With DFT-r2SCAN, we obtain for Hf2Zn (I4/mmm, tetragonal) (remark: metallic, and in good metals electrons carry most of the heat) an electron thermal conductivity k_e at 300 K (WF law) of 23 W/mK, a B/G of 1.81, a longitudinal sound velocity v_L of 4.14 km/s, a transverse speed of sound of 2.33 km/s, an average sound speed v_avg of 2.60 km/s, a Debye temperature of 287 K and a lower limit of lattice thermal conductivity of 0.68 W/mK.